## the reaction HBr* → Br* + H* on Si-terminated C54-TiSi2(111) precovered with 8.8 Br per nm², 1.36 nm² cell
rev-vdW-DF2 results
remark: not checked against measurements; the surface itself rearranges; an adsorbed state may be short-lived; the layer has a lower arrangement that the search missed; the search may have missed a lower arrangement of the layer; may include a further rebuilding of the surface; the layer is metastable
ΔE<sub>rxn</sub> (species adsorbed separately): -1.19 eV

## the reaction HCO* → CO* + H* on Co/Si-terminated CoSi(100)
optB88-vdW//rev-vdW-DF2 results
remark: not checked against measurements
ΔE<sub>rxn</sub> (species adsorbed separately): -0.77 eV

## surface reaction Ta(CH<sub>3</sub>)<sub>4</sub>Cl* + H* → Ta(CH<sub>3</sub>)<sub>3</sub>Cl* + CH<sub>4</sub>* on the Al-terminated Al<sub>3</sub>Ta(110) surface
rev-vdW-DF2 results
remark: this method puts whole depositions too far uphill
ΔE<sub>rxn</sub> (species adsorbed separately): -1.36 eV

## the reaction NH3* + I* → NH2* + HI* on Mo(110)
optB88-vdW//rev-vdW-DF2 results
remark: not checked against measurements
ΔE<sub>rxn</sub> (species adsorbed separately): 1.62 eV

## dissociation of adsorbed NH<sub>3</sub> into adsorbed NH<sub>2</sub> and H on O-precovered Ru(0001) (7.9 O atoms per nm²), supercell area of 1.02 nm²
RPBE//rev-vdW-DF2 results
remark: not checked against measurements
ΔE<sub>rxn</sub> (species adsorbed separately): 0.88 eV

## reaction Mo((CH3)3CN)* → Mo(CH3C(CH2)(CH3)N)* + H* on Si-terminated Mo5Si3(110)
rev-vdW-DF2 results
remark: this method puts whole depositions too far uphill
ΔE<sub>rxn</sub> (species adsorbed separately): 0.05 eV

## amorphous AlN, reaction Al-N + HBr → Al-Br + H-N of one molecule with one Al-N bond, at one 1.87 Å bond picked as typical, with the attacked Al bonded to 4 N, and the leaving N to 3 Al at angles of 110° and 114° to the bond
r2SCAN+rVV10 results
remark: this method missed its lab check on reaction energies; a learned potential made the glass; other bonds change too; the search is unsure in glasses with a metal; the molecule falls apart with no barrier; the attacked bond doesn't fully break
overall reaction energy from the free gas molecule and guest-free glass to the product (negative if downhill): 3.39 eV

## iodine transfer from adsorbed MoOI<sub>3</sub> to the Si-terminated (10-11) surface of hexagonal MoSi<sub>2</sub> to form adsorbed MoOI<sub>2</sub>
rev-vdW-DF2 results
remark: this method puts whole depositions too far uphill; the surface itself rearranges
ΔE<sub>rxn</sub> (species adsorbed separately): -0.85 eV

## Si0.5Ge0.5(100)-(2×1), with one F on each dimer atom, etch step (*Si)GeF3 + *Si-F → *Si + *Si + GeF4(g) (GeF4 leaving, with a neighbour's F; once the site has reacted with 2 F2), at a site where one Ge atom starts bonded to F at 1.70, F at 1.74, F at 1.75, Si at 2.38 Å, 1.22 nm² cell
HSE06-D3(BJ)//r2SCAN+rVV10 with a ωB97M-V cluster correction results
remark: r2SCAN+rVV10 missed its lab check on desorption; one random arrangement of the alloy; other bonds change too
ΔE<sub>r</sub> for forming the separated products: 2.76 eV
ΔE<sub>des</sub> of the gaseous product: 0.45 eV

## decomposition of chemisorbed or physisorbed CHNH<sub>2</sub> to surface-bound CNH<sub>2</sub> and H on Al/Rh-terminated RhAl(110)
optB88-vdW//rev-vdW-DF2 results
remark: not checked against measurements
ΔE<sub>rxn</sub> (species adsorbed separately): -0.10 eV

## CH<sub>3</sub>C(a) → CH<sub>3</sub>(a) + C(a), Mo<sub>3</sub>Si(110), Si termination
RPBE//rev-vdW-DF2 results
remark: not checked against measurements
ΔE<sub>rxn</sub> (species adsorbed separately): 0.78 eV

## the reaction Cu(cod)* + O* → Cu* + cyclo[CH(O)CH2CH2CHCHCH2CH2CH]* on Cu(111), cod: 1,5-cyclooctadiene
RPBE//rev-vdW-DF2 results
remark: this method puts whole depositions too far uphill
ΔE<sub>rxn</sub> (species adsorbed separately): 0.95 eV

## decomposition of chemisorbed or physisorbed CH<sub>3</sub>CH to surface-bound CH<sub>3</sub>C and H on N/Ti-terminated TiN(100)
optB88-vdW//rev-vdW-DF2 results
remark: not checked against measurements
ΔE<sub>rxn</sub> (species adsorbed separately): 0.74 eV

## reaction Ni(EtCp)* + H* → Ni* + EtCpH* on Ni(111), EtCpH: 1-ethylcyclopentadiene
r2SCAN+rVV10//rev-vdW-DF2 results
remark: this method puts whole depositions too far uphill
ΔE<sub>rxn</sub> (species adsorbed separately): 0.99 eV

## unpassivated clean AlAs(110) surface, reaction Te (adatom) + As (top layer) → Te (top layer) + As (adatom) (an adatom's exchange into the top layer), 1.36 nm² supercell
r2SCAN+rVV10 results
remark: not checked against measurements
reaction energy: 0.03 eV

## Co(0001), with a full layer of H in fcc hollows, reaction BuSH → SH* + C4H9* (BuSH = butanethiol), 0.84 nm² cell
r2SCAN+rVV10 results
remark: not checked against measurements
reaction energy with the products still adsorbed, referenced to the separated reactants: 0.99 eV